DFT results

Compound  Symmetry  Case  Theory  Remark  Result
Ca2In2NSr2  #141  (110)-oriented surface, 9.1 Å film  HSE06  doubtful: it includes the strain energy of another functional's geometry  specific surface energy 0.76 J m-2
CaP3  #12  (100)-oriented surface, 7.9 Å film  r2SCAN  -  mean nearest-neighbour distance 2.325 Å; geometric slab thickness excluding atomic radii 6.523 Å; separation of the closest pair of atoms 2.064 Å